Relaxed structures from a DFT study of Nb on Ga's site in GaAs (F-43m)

They can include metastable forms and reference structures, such as a clean host or a free molecule. Learned potentials proposed many of the starting structures, and made any amorphous part.

A periodic cell (As128Ga127Nb, net moment 2 μB), relaxed in DD-r2SCAN (8.6% exact exchange):
256
Lattice="-11.3151 11.3151 11.3151 11.3151 -11.3151 11.3151 11.3151 11.3151 -11.3151" pbc="T T T"
Ga 11.316 8.462 -8.462
Ga 8.461 11.317 -8.462
As 7.072 7.072 -7.072
As 12.732 7.055 -7.054
As 9.899 9.899 -7.069
As 7.054 12.733 -7.054
Ga 5.658 5.658 -5.658
Ga 8.485 8.486 -5.656
Ga 11.313 5.647 -5.647
Ga 5.646 11.313 -5.647
As 7.074 4.245 -4.245
As 12.729 4.237 -4.237
As 4.244 7.075 -4.244
As 9.9 7.071 -4.242
As 7.071 9.901 -4.242
As 4.237 12.73 -4.237
Ga 5.662 2.83 -2.83
Ga 11.314 2.825 -2.825
Ga 16.971 2.829 -2.829
Ga 2.83 5.662 -2.83
Ga 8.487 5.658 -2.828
Ga 14.142 5.657 -2.827
Ga 5.657 8.488 -2.828
Ga 11.315 8.486 -2.829
Ga 2.825 11.315 -2.825
Ga 8.485 11.315 -2.829
Ga 5.657 14.143 -2.827
Ga 2.829 16.971 -2.829
As 1.465 1.465 -1.465
As 7.072 1.414 -1.414
As 12.73 1.413 -1.413
As 18.384 1.416 -1.415
As 9.9 4.243 -1.414
As 15.556 4.244 -1.414
As 4.26 4.261 -1.418
As 1.414 7.072 -1.414
As 7.077 7.078 -1.415
As 12.728 7.072 -1.414
As 4.242 9.901 -1.414
As 9.902 9.902 -1.415
As 1.412 12.73 -1.413
As 7.072 12.729 -1.414
As 4.243 15.557 -1.414
As 1.415 18.384 -1.415
Nb -0.001 0 0
Ga 5.657 0 0
Ga 11.314 0 0
Ga 16.972 0 0
Ga 8.486 2.829 0
Ga 14.144 2.829 0
Ga 2.853 2.853 -0.001
Ga -0.001 5.658 0
Ga 5.668 5.668 0.002
Ga 11.315 5.658 0
Ga 2.829 8.486 0
Ga 8.489 8.49 0.001
Ga -0.001 11.315 0
Ga 5.657 11.315 0
Ga 2.828 14.144 0
Ga -0.001 16.973 0
As 7.072 -1.414 1.415
As 12.73 -1.413 1.413
As 18.384 -1.416 1.416
As 4.245 1.416 1.416
As 9.899 1.413 1.413
As 15.557 1.414 1.415
As 1.415 4.246 1.416
As 7.073 4.244 1.415
As 12.729 4.243 1.414
As -1.415 7.072 1.415
As 4.243 7.073 1.415
As 9.901 7.072 1.414
As 1.412 9.9 1.413
As 7.072 9.901 1.414
As -1.413 12.73 1.413
As 4.242 12.729 1.414
As 1.414 15.558 1.415
As -1.416 18.384 1.416
As 1.465 -1.465 1.465
As -1.466 1.465 1.465
Ga 5.662 -2.83 2.83
Ga 11.314 -2.825 2.825
Ga 16.971 -2.829 2.829
Ga 8.486 0 2.829
Ga 14.144 0 2.829
Ga 5.658 2.829 2.829
Ga 11.315 2.825 2.825
Ga 16.967 2.83 2.83
Ga -2.831 5.662 2.83
Ga 2.829 5.659 2.829
Ga 8.487 5.657 2.828
Ga 14.142 5.658 2.828
Ga -0.001 8.486 2.829
Ga 5.657 8.487 2.828
Ga 11.314 8.486 2.829
Ga -2.826 11.315 2.825
Ga 2.824 11.316 2.825
Ga 8.485 11.315 2.829
Ga 0 14.144 2.829
Ga 5.657 14.143 2.828
Ga -2.83 16.971 2.829
Ga 2.83 16.968 2.83
Ga 2.853 -0.001 2.853
Ga -0.002 2.853 2.853
As 7.074 -4.245 4.245
As 12.729 -4.237 4.237
As 9.9 -1.414 4.243
As 15.556 -1.414 4.244
As 1.415 1.416 4.246
As 7.073 1.415 4.244
As 12.729 1.414 4.243
As 4.242 4.243 4.243
As 9.9 4.237 4.237
As 15.555 4.245 4.245
As -4.245 7.074 4.245
As 1.414 7.073 4.244
As 7.07 7.07 4.241
As 12.729 7.071 4.242
As -1.414 9.901 4.243
As 4.237 9.9 4.237
As 9.9 9.901 4.243
As -4.238 12.73 4.237
As 1.413 12.729 4.243
As 7.071 12.73 4.242
As -1.415 15.557 4.244
As 4.244 15.556 4.245
As 4.26 -1.418 4.261
As -1.418 4.261 4.261
Ga 11.313 -5.647 5.647
Ga 11.316 5.647 5.647
Ga -5.648 11.313 5.647
Ga 5.646 11.317 5.647
Ga 5.658 -5.658 5.658
Ga 2.83 -2.83 5.662
Ga 8.487 -2.828 5.658
Ga 14.142 -2.828 5.657
Ga 0 0 5.658
Ga 5.668 0.002 5.668
Ga 11.315 0 5.658
Ga -2.831 2.83 5.662
Ga 2.829 2.829 5.659
Ga 8.487 2.828 5.658
Ga 14.142 2.828 5.658
Ga -5.659 5.658 5.659
Ga 0.001 5.668 5.668
Ga 5.656 5.657 5.657
Ga -2.828 8.488 5.658
Ga 2.827 8.487 5.657
Ga 8.484 8.485 5.653
Ga -0.001 11.315 5.658
Ga -2.828 14.143 5.658
Ga 2.827 14.143 5.658
As 7.072 -7.072 7.072
As 12.733 -7.054 7.055
As 4.244 -4.245 7.075
As 9.9 -4.242 7.071
As 1.414 -1.414 7.073
As 7.077 -1.415 7.078
As 12.728 -1.414 7.073
As -1.415 1.414 7.072
As 4.243 1.415 7.073
As 9.901 1.414 7.073
As -4.245 4.245 7.075
As 1.414 4.244 7.073
As 7.07 4.241 7.071
As 12.729 4.242 7.071
As -7.073 7.072 7.072
As -1.415 7.078 7.078
As 4.24 7.07 7.071
As 9.897 7.055 7.055
As -4.242 9.901 7.071
As 1.414 9.901 7.073
As 7.054 9.897 7.055
As -7.055 12.733 7.055
As -1.415 12.729 7.073
As 4.241 12.73 7.071
Ga 11.316 -8.462 8.462
Ga 8.485 -5.656 8.486
Ga 5.657 -2.828 8.488
Ga 11.315 -2.829 8.486
Ga 2.829 0 8.486
Ga 8.489 0.001 8.49
Ga -0.001 2.829 8.486
Ga 5.657 2.828 8.487
Ga 11.314 2.829 8.486
Ga -2.828 5.658 8.488
Ga 2.827 5.657 8.487
Ga 8.484 5.653 8.485
Ga -5.657 8.486 8.486
Ga 0 8.49 8.49
Ga 5.652 8.485 8.485
Ga 11.313 8.462 8.462
Ga -8.462 11.317 8.462
Ga -2.83 11.315 8.486
Ga 2.829 11.315 8.486
Ga 8.461 11.314 8.462
As 9.899 -7.069 9.9
As 7.071 -4.242 9.901
As 4.242 -1.414 9.901
As 9.902 -1.415 9.902
As 1.412 1.413 9.9
As 7.072 1.414 9.902
As -1.414 4.243 9.901
As 4.237 4.237 9.9
As 9.9 4.243 9.901
As -4.242 7.071 9.901
As 1.414 7.072 9.902
As 7.054 7.055 9.897
As -7.07 9.899 9.9
As -1.416 9.902 9.902
As 4.242 9.901 9.901
As 9.849 9.85 9.85
Ga 8.461 -8.462 11.317
Ga 5.646 -5.647 11.314
Ga 2.825 -2.825 11.315
Ga 8.486 -2.829 11.315
Ga -0.001 0 11.315
Ga 5.657 0 11.315
Ga -2.826 2.825 11.315
Ga 2.825 2.825 11.316
Ga 8.485 2.829 11.315
Ga -5.648 5.647 11.313
Ga 5.646 5.647 11.317
Ga -0.001 5.658 11.315
Ga -8.463 8.462 11.317
Ga -2.83 8.486 11.315
Ga 2.828 8.486 11.315
Ga 8.461 8.462 11.314
As 7.054 -7.054 12.733
As 4.237 -4.237 12.73
As 1.412 -1.413 12.73
As 7.072 -1.414 12.729
As -1.413 1.413 12.73
As 4.242 1.414 12.73
As -4.238 4.237 12.73
As 1.413 4.243 12.729
As 7.071 4.242 12.73
As -7.055 7.055 12.733
As -1.415 7.072 12.729
As 4.241 7.071 12.73
Ga 5.657 -2.828 14.143
Ga 2.828 0 14.144
Ga -0.001 2.829 14.144
Ga 5.657 2.828 14.143
Ga -2.828 5.657 14.143
Ga 2.827 5.658 14.143
As 4.243 -1.414 15.557
As 1.414 1.414 15.558
As -1.415 4.244 15.557
As 4.244 4.245 15.556
Ga 2.829 -2.829 16.971
Ga -0.001 0 16.973
Ga -2.83 2.829 16.971
Ga 2.83 2.83 16.968
As 1.415 -1.416 18.385
As -1.416 1.416 18.385

A periodic cell (As128Ga127Nb, charge +1, net moment 1 μB), relaxed in r2SCAN:
256
Lattice="-11.3357 11.3357 11.3357 11.3357 -11.3357 11.3357 11.3357 11.3357 -11.3357" pbc="T T T"
Ga 11.333 11.334 -11.334
Ga 11.337 8.503 -8.503
Ga 8.502 11.338 -8.502
As 7.086 7.087 -7.081
As 9.917 9.918 -7.088
Ga 5.676 5.677 -5.653
Ga 11.337 5.669 -5.666
Ga 8.504 8.505 -5.665
Ga 14.176 8.492 -5.68
Ga 5.668 11.339 -5.666
Ga 8.491 14.177 -5.68
As 12.752 4.25 -4.251
As 9.919 7.085 -4.25
As 15.586 7.082 -4.253
As 12.748 9.906 -4.27
As 9.906 12.749 -4.27
As 4.249 12.753 -4.25
As 7.082 15.587 -4.253
As 7.087 4.253 -4.243
As 18.416 4.251 -4.245
As 4.252 7.089 -4.243
As 7.085 9.92 -4.25
As 4.25 18.416 -4.245
Ga 5.668 2.836 -2.828
Ga 11.337 2.835 -2.831
Ga 17 2.833 -2.831
Ga 2.835 5.67 -2.828
Ga 8.505 5.67 -2.828
Ga 14.17 5.665 -2.835
Ga 5.669 8.506 -2.828
Ga 11.34 8.497 -2.836
Ga 2.834 11.339 -2.831
Ga 8.497 11.341 -2.835
Ga 5.664 14.171 -2.835
Ga 2.831 17 -2.831
As 1.415 1.416 -1.414
As 7.085 1.417 -1.415
As 12.753 1.417 -1.416
As 18.417 1.417 -1.415
As 4.251 4.252 -1.414
As 9.92 4.251 -1.415
As 15.584 4.251 -1.416
As 1.416 7.086 -1.414
As 7.086 7.087 -1.415
As 12.752 7.082 -1.418
As 4.25 9.921 -1.415
As 9.916 9.917 -1.424
As 1.416 12.754 -1.416
As 7.081 12.753 -1.418
As 4.25 15.585 -1.416
As 1.416 18.419 -1.415
Ga 5.668 -0.001 -0.001
Ga 11.335 0.002 0
Ga 17.002 0.002 0.002
Ga 2.833 2.834 0.001
Ga 8.502 2.834 0.001
Ga 14.169 2.834 0.001
Ga 19.835 2.834 0.001
Ga 5.668 5.669 0.002
Ga 11.335 5.666 0.002
Ga 17.002 5.666 0
Ga 2.833 8.504 0.001
Ga 8.5 8.501 0.007
Ga 14.168 8.491 0.001
Ga 0.001 11.337 0
Ga 5.665 11.337 0.002
Ga 11.311 11.312 0.026
Ga 2.833 14.17 0.001
Ga 8.49 14.17 0.001
Ga 0.001 17.003 0.001
Ga 5.665 17.003 0
Ga 2.833 19.836 0.001
As 1.416 -1.418 1.416
As 12.752 -1.414 1.419
As 18.419 -1.415 1.417
As 4.251 1.416 1.415
As 9.92 1.417 1.416
As 15.584 1.417 1.417
As 1.415 4.252 1.415
As 7.085 4.251 1.416
As 12.753 4.251 1.417
As 18.417 4.251 1.416
As 4.25 7.086 1.416
As 9.918 7.083 1.417
As 15.585 7.082 1.419
As 1.416 9.921 1.416
As 7.082 9.919 1.417
As 12.753 9.908 1.421
As -1.415 12.753 1.419
As 4.25 12.754 1.417
As 9.908 12.754 1.42
As 1.416 15.585 1.417
As 7.081 15.586 1.419
As -1.416 18.42 1.417
As 4.25 18.419 1.416
Ga 11.34 -2.829 2.837
Ga 17.009 -2.826 2.841
Ga 2.835 -0.002 2.829
Ga 8.505 -0.002 2.829
Ga 14.17 0.003 2.837
Ga -0.003 2.836 2.829
Ga 5.668 2.832 2.829
Ga 11.337 2.833 2.832
Ga 17 2.835 2.832
Ga 2.831 5.67 2.829
Ga 8.5 5.665 2.833
Ga 14.167 5.665 2.837
Ga -0.004 8.506 2.829
Ga 5.664 8.501 2.833
Ga 11.328 8.494 2.841
Ga -2.831 11.341 2.836
Ga 2.831 11.339 2.832
Ga 8.493 11.329 2.841
Ga 0.001 14.171 2.836
Ga 5.664 14.168 2.836
Ga -2.827 17.01 2.841
Ga 2.834 17.001 2.832
As 4.252 -1.421 4.244
As 1.416 1.417 4.243
As 7.087 1.415 4.244
As 18.416 1.417 4.247
As -1.422 4.253 4.244
As 4.25 4.251 4.243
As 9.921 4.251 4.247
As 1.414 7.089 4.244
As 7.085 7.086 4.248
As 4.25 9.923 4.246
As 1.415 18.416 4.246
As 7.085 -4.252 4.251
As 12.748 -4.238 4.272
As 9.919 -1.418 4.251
As 15.586 -1.414 4.254
As 12.752 1.418 4.252
As 15.585 4.25 4.252
As -4.253 7.086 4.251
As 12.751 7.082 4.254
As -1.419 9.92 4.251
As 9.915 9.916 4.254
As -4.24 12.749 4.271
As 1.416 12.753 4.252
As 7.082 12.752 4.254
As -1.416 15.587 4.254
As 4.249 15.586 4.252
Ga 11.336 -5.668 5.681
Ga 8.504 -2.837 5.666
Ga 14.175 -2.824 5.682
Ga 0 0.001 5.656
Ga 5.676 -0.009 5.654
Ga 11.337 -0.001 5.667
Ga 2.833 2.834 5.654
Ga 8.51 2.827 5.656
Ga 14.168 2.834 5.669
Ga -0.011 5.678 5.654
Ga 5.666 5.667 5.656
Ga 11.333 5.665 5.67
Ga 16.999 5.669 5.667
Ga -2.838 8.505 5.666
Ga 2.826 8.512 5.655
Ga 8.497 8.499 5.671
Ga 14.161 8.492 5.682
Ga -5.67 11.337 5.681
Ga -0.002 11.339 5.667
Ga 5.664 11.335 5.67
Ga 11.325 11.326 5.683
Ga -2.826 14.177 5.681
Ga 2.833 14.17 5.668
Ga 8.491 14.163 5.681
Ga 5.668 17.001 5.667
As 12.752 -7.085 7.094
As 9.917 -4.25 7.089
As 7.086 -1.419 7.082
As 12.751 -1.413 7.091
As 4.254 1.412 7.066
As 9.92 1.416 7.083
As 1.411 4.256 7.066
As 7.096 4.255 7.066
As 12.752 4.25 7.085
As -1.421 7.087 7.082
As 4.254 7.098 7.065
As 9.917 7.084 7.086
As -4.251 9.918 7.089
As 1.415 9.921 7.083
As 7.083 9.918 7.086
As 12.75 9.915 7.093
As -7.086 12.753 7.094
As -1.414 12.752 7.09
As 4.249 12.753 7.085
As 9.914 12.751 7.093
Ga 11.333 -8.504 8.508
Ga 8.502 -5.67 8.504
Ga 5.674 -2.842 8.496
Ga 11.337 -2.835 8.504
Ga 2.853 -0.034 8.461
Ga 8.508 -0.007 8.496
Ga 5.7 2.813 8.462
Ga 11.337 2.832 8.5
Ga -0.034 2.854 8.462
Ga -2.843 5.675 8.496
Ga 2.812 5.702 8.461
Ga 8.505 5.663 8.5
Ga -5.671 8.503 8.504
Ga -0.008 8.51 8.496
Ga 5.662 8.506 8.5
Ga 11.332 8.497 8.507
Ga -8.505 11.334 8.508
Ga -2.836 11.338 8.504
Ga 2.831 11.338 8.5
Ga 8.496 11.333 8.507
As 9.917 -7.085 9.921
As 7.084 -4.253 9.92
As 4.249 -1.427 9.916
As 9.919 -1.417 9.92
As 1.393 1.391 9.863
As 7.093 1.418 9.916
As -1.428 4.25 9.916
As 4.273 4.277 9.863
As 9.92 4.25 9.918
As -4.254 7.085 9.92
As 1.417 7.095 9.916
As 7.085 7.086 9.912
As -7.086 9.918 9.921
As -1.418 9.921 9.92
As 4.249 9.922 9.918
As 9.915 9.916 9.921
Ga 11.333 -5.666 11.335
Ga 8.501 -2.835 11.33
Ga 5.69 -0.023 11.311
Nb 2.833 2.834 11.336
Ga 8.511 2.834 11.336
Ga -0.024 5.691 11.311
Ga -2.836 8.503 11.33
Ga 2.833 8.513 11.336
Ga 8.502 8.503 11.342
Ga 5.69 5.692 11.362
As 9.917 -9.918 12.752
As 9.915 -4.248 12.752
As 7.084 -1.418 12.761
As 4.272 1.392 12.809
As 7.093 4.25 12.756
As 1.393 4.276 12.809
As -1.419 7.086 12.761
As 4.249 7.095 12.757
As -4.249 9.916 12.752
Ga 8.496 -5.665 14.165
Ga 5.661 -2.838 14.172
Ga 2.812 -0.035 14.212
Ga -0.034 2.813 14.211
Ga 5.7 2.855 14.211
Ga -2.839 5.663 14.172
Ga 2.853 5.702 14.212
Ga -5.666 8.497 14.165
As 4.254 -1.43 15.607
As 1.411 1.412 15.607
As -1.43 4.255 15.606
As 4.254 4.256 15.607
Ga 2.833 2.834 17.019

A periodic cell (As128Ga127Nb, net moment 2 μB), relaxed in r2SCAN:
256
Lattice="-11.3357 11.3357 11.3357 11.3357 -11.3357 11.3357 11.3357 11.3357 -11.3357" pbc="T T T"
Ga 11.337 8.478 -8.478
Ga 8.477 11.337 -8.478
As 7.085 7.085 -7.085
As 12.756 7.068 -7.068
As 9.917 9.917 -7.082
As 7.067 12.756 -7.067
Ga 5.668 5.669 -5.668
Ga 11.333 5.658 -5.657
Ga 8.501 8.501 -5.666
Ga 5.657 11.334 -5.657
As 7.087 4.252 -4.252
As 4.252 7.087 -4.252
As 12.752 4.245 -4.245
As 9.918 7.084 -4.249
As 7.083 9.919 -4.249
As 4.244 12.753 -4.245
Ga 5.672 2.835 -2.835
Ga 11.335 2.83 -2.83
Ga 17.002 2.834 -2.834
Ga 2.835 5.673 -2.835
Ga 8.502 5.668 -2.833
Ga 14.168 5.668 -2.833
Ga 5.668 8.503 -2.833
Ga 11.335 8.502 -2.834
Ga 2.83 11.335 -2.83
Ga 8.501 11.336 -2.834
Ga 5.667 14.169 -2.833
Ga 2.834 17.002 -2.834
As 1.464 1.464 -1.464
As 7.085 1.417 -1.417
As 12.753 1.415 -1.415
As 18.417 1.418 -1.418
As 4.267 4.268 -1.42
As 9.918 4.25 -1.416
As 15.585 4.252 -1.417
As 1.416 7.085 -1.417
As 7.09 7.091 -1.417
As 12.751 7.085 -1.417
As 4.25 9.919 -1.416
As 9.92 9.92 -1.418
As 1.415 12.754 -1.415
As 7.085 12.752 -1.417
As 4.251 15.585 -1.417
As 1.418 18.418 -1.418
Nb 0 0 0
Ga 5.667 0 0
Ga 11.335 0 0
Ga 17.003 0 0
Ga 8.501 2.834 0
Ga 14.169 2.834 0
Ga 2.857 2.858 -0.001
Ga 0 5.668 0
Ga 5.678 5.678 0.002
Ga 11.335 5.668 0
Ga 2.834 8.502 0
Ga 8.505 8.505 0.001
Ga -0.001 11.336 0
Ga 5.667 11.336 0
Ga 2.834 14.17 0
Ga -0.001 17.003 0
As 7.085 -1.417 1.417
As 12.753 -1.415 1.416
As 18.417 -1.418 1.418
As 4.253 1.418 1.418
As 9.917 1.415 1.416
As 15.586 1.417 1.417
As 1.418 4.254 1.418
As 7.086 4.252 1.417
As 12.752 4.25 1.416
As -1.417 7.085 1.417
As 4.251 7.086 1.417
As 9.919 7.085 1.417
As 1.415 9.918 1.416
As 7.085 9.919 1.417
As -1.416 12.754 1.416
As 4.25 12.753 1.416
As 1.416 15.586 1.417
As -1.419 18.418 1.418
As 1.464 -1.464 1.464
As -1.465 1.464 1.464
Ga 5.672 -2.835 2.836
Ga 11.335 -2.83 2.831
Ga 17.002 -2.834 2.835
Ga 8.501 0 2.834
Ga 14.169 0 2.834
Ga 5.669 2.834 2.835
Ga 11.336 2.83 2.831
Ga 16.998 2.835 2.836
Ga -2.836 5.673 2.836
Ga 2.834 5.669 2.835
Ga 8.502 5.668 2.833
Ga 14.168 5.668 2.833
Ga -0.001 8.502 2.834
Ga 5.667 8.503 2.833
Ga 11.335 8.502 2.834
Ga -2.831 11.335 2.831
Ga 2.83 11.336 2.831
Ga 8.501 11.336 2.834
Ga 0 14.17 2.834
Ga 5.668 14.168 2.833
Ga -2.835 17.002 2.835
Ga 2.835 16.999 2.836
Ga 2.857 -0.002 2.858
Ga -0.002 2.858 2.858
As 12.752 -4.245 4.245
As 9.918 4.245 4.245
As 7.083 7.083 4.249
As 12.752 7.084 4.25
As 4.244 9.918 4.245
As -4.246 12.753 4.245
As 7.083 12.753 4.25
As 7.087 -4.252 4.253
As 4.267 -1.421 4.268
As 9.918 -1.416 4.251
As 15.585 -1.417 4.252
As 1.418 1.418 4.254
As 7.086 1.417 4.252
As 12.752 1.416 4.251
As -1.421 4.268 4.268
As 4.25 4.251 4.251
As 15.583 4.252 4.253
As -4.253 7.087 4.253
As 1.417 7.086 4.252
As -1.417 9.919 4.251
As 9.918 9.919 4.251
As 1.416 12.753 4.251
As -1.418 15.585 4.252
As 4.252 15.584 4.253
Ga 5.668 -5.669 5.669
Ga 11.333 -5.657 5.658
Ga 2.835 -2.835 5.673
Ga 8.502 -2.833 5.668
Ga 14.168 -2.833 5.668
Ga -0.001 0 5.668
Ga 5.678 0.002 5.678
Ga 11.335 0 5.668
Ga -2.836 2.835 5.673
Ga 2.834 2.834 5.669
Ga 8.502 2.833 5.668
Ga 14.168 2.833 5.668
Ga -5.669 5.669 5.669
Ga 0.001 5.678 5.678
Ga 5.667 5.667 5.667
Ga 11.337 5.658 5.658
Ga -2.834 8.503 5.668
Ga 2.832 8.503 5.668
Ga 8.5 8.5 5.663
Ga -5.658 11.334 5.658
Ga -0.001 11.336 5.668
Ga 5.657 11.338 5.658
Ga -2.833 14.169 5.668
Ga 2.832 14.168 5.668
As 7.085 -7.085 7.085
As 12.756 -7.068 7.068
As 4.252 -4.252 7.088
As 9.918 -4.25 7.084
As 1.416 -1.417 7.085
As 7.09 -1.417 7.091
As 12.751 -1.417 7.086
As -1.417 1.417 7.085
As 4.251 1.417 7.086
As 9.919 1.417 7.086
As 7.083 4.248 7.083
As 12.752 4.25 7.084
As -4.253 4.252 7.088
As 1.417 4.252 7.086
As -7.086 7.085 7.085
As -1.418 7.091 7.091
As 4.248 7.083 7.083
As 9.915 7.068 7.068
As -4.25 9.919 7.084
As 1.416 9.919 7.086
As 7.067 9.915 7.068
As -7.068 12.756 7.068
As -1.417 12.752 7.086
As 4.249 12.753 7.084
Ga 11.337 -8.478 8.478
Ga 8.501 -5.666 8.501
Ga 5.668 -2.833 8.503
Ga 11.335 -2.834 8.502
Ga 2.834 0 8.502
Ga 8.505 0.001 8.506
Ga -0.001 2.834 8.502
Ga 5.667 2.833 8.503
Ga 11.335 2.834 8.502
Ga -2.834 5.668 8.503
Ga 2.832 5.668 8.503
Ga 8.5 5.663 8.5
Ga -5.667 8.501 8.501
Ga 0 8.505 8.506
Ga 5.663 8.5 8.501
Ga 11.334 8.478 8.478
Ga -8.478 11.337 8.478
Ga -2.835 11.336 8.502
Ga 2.834 11.336 8.502
Ga 8.477 11.334 8.478
As 9.917 -7.082 9.918
As 7.083 -4.25 9.919
As 4.25 -1.416 9.919
As 9.92 -1.418 9.92
As 1.415 1.415 9.918
As 7.085 1.417 9.92
As 4.244 4.245 9.919
As -1.417 4.25 9.919
As 9.918 4.251 9.919
As -4.25 7.084 9.919
As 1.416 7.085 9.92
As 7.067 7.068 9.915
As -7.083 9.918 9.918
As -1.418 9.92 9.92
As 4.25 9.919 9.919
As 9.871 9.871 9.872
Ga 8.477 -8.478 11.337
Ga 5.657 -5.657 11.334
Ga 2.83 -2.83 11.335
Ga 8.501 -2.834 11.336
Ga -0.001 0 11.336
Ga 5.667 0 11.336
Ga -2.831 2.83 11.335
Ga 2.83 2.83 11.336
Ga 8.501 2.834 11.336
Ga -5.658 5.658 11.334
Ga -0.001 5.668 11.336
Ga 5.657 5.658 11.338
Ga -8.478 8.478 11.337
Ga -2.835 8.502 11.336
Ga 2.834 8.502 11.336
Ga 8.477 8.478 11.334
As 7.067 -7.068 12.756
As 4.245 -4.245 12.753
As 1.415 -1.415 12.754
As 7.085 -1.417 12.752
As -1.416 1.415 12.754
As 4.25 1.416 12.753
As -4.246 4.245 12.753
As 7.083 4.25 12.753
As 1.416 4.25 12.753
As -7.068 7.068 12.756
As -1.417 7.085 12.752
As 4.249 7.084 12.753
Ga 5.667 -2.833 14.169
Ga 2.834 0 14.17
Ga 0 2.834 14.17
Ga 5.668 2.833 14.169
Ga -2.833 5.668 14.169
Ga 2.832 5.668 14.169
As 4.251 -1.417 15.585
As 1.416 1.417 15.586
As -1.418 4.252 15.585
As 4.252 4.252 15.584
Ga 2.834 -2.834 17.002
Ga -0.001 0 17.004
Ga -2.835 2.834 17.002
Ga 2.835 2.835 16.999
As 1.418 -1.418 18.418
As -1.419 1.418 18.418
